First-principles data

With DFT-LDA, we obtain for Cs2KRbTe6 in Cm (remark: doubtful: it includes the strain energy of another functional's geometry) an energy of mixing from CsRbTe3 and CsKTe3 in the Cmc21 structure of 0.635 meV/atom.